Computed values

HSE06 hybrid DFT gives CuBeInS3 (Cc) a calculated minimum direct band gap of 2.21 eV.
HSE06+D3 gives Hf2BrCl5 (Amm2) a calculated minimum direct band gap of 1.10 eV and a mass density of 4.87 g/cm³.
HSE06 hybrid DFT gives Li4TiS4 (C2) a calculated minimum direct band gap of 3.62 eV.
HSE06 hybrid DFT predicts that Tl4MgI6 (Im-3m) has a calculated minimum direct band gap of 3.00 eV.
HSE06 hybrid DFT predicts that Na2PtH6 (Fm-3m) has a calculated minimum direct band gap of 5.46 eV, a mass density of 4.20 g/cm³ and an E_compound − E_competing phases of -75 meV/atom.
r²SCAN+U gives K4V7SbO20 (Pc) a calculated minimum direct band gap of 0.70 eV.
HSE06 hybrid DFT predicts that Li7N2Cl (Cmcm) has a calculated minimum direct band gap of 2.98 eV.
HSE06 hybrid DFT predicts that ordered BSe0.5S0.5 (P2/m) has a calculated minimum direct band gap of 3.02 eV.
r2SCAN meta-GGA gives Bi2UO6 (P-3m1) a calculated minimum direct band gap of 2.02 eV.
HSE06 hybrid DFT gives NaLa2AuO4 (C222) a calculated minimum direct band gap of 1.93 eV.
HSE06 hybrid DFT predicts that KIn(CN2)2 (R-3m) has a calculated minimum direct band gap of 3.72 eV.
HSE06 hybrid DFT predicts that Hg4OF2 (I-42d) has a calculated minimum direct band gap of 2.31 eV.
HSE06 hybrid DFT gives MnSO4 (Cmcm) a calculated minimum direct band gap of 6.06 eV.
HSE06 hybrid DFT gives BaMgBeF6 (F-43m) a calculated minimum direct band gap of 9.94 eV.
HSE06 hybrid DFT gives LuOBr (P4/nmm) a calculated minimum direct band gap of 5.50 eV.
r²SCAN+U predicts that SrNiF5 (C2/c) has a calculated minimum direct band gap of 1.92 eV.
HSE06 hybrid DFT gives InSnIBr2 (Cm) a calculated minimum direct band gap of 1.32 eV.
HSE06 hybrid DFT gives K2Ag2GeSe4 (Fddd) a calculated minimum direct band gap of 2.10 eV.
HSE06 hybrid DFT predicts that YKrCl3 (Pm-3m) has a calculated minimum direct band gap of 5.54 eV.
HSE06 hybrid DFT gives MgCd2PI3 (Pm) a calculated minimum direct band gap of 2.44 eV.
r²SCAN+U+rVV10 gives Fe2VO4 (Imma) a calculated minimum direct band gap of 1.07 eV.
HSE06 hybrid DFT predicts that Sr2CaZnSn2 (Pmc21) has a calculated minimum direct band gap of 0.20 eV and an E_compound − E_competing phases of 63 meV/atom.
HSE06 hybrid DFT gives Rb4BiSnI3 (R3m) a calculated minimum direct band gap of 0.55 eV.
HSE06 hybrid DFT predicts that Rb2AgBiI6 (P-3) has a calculated minimum direct band gap of 3.08 eV.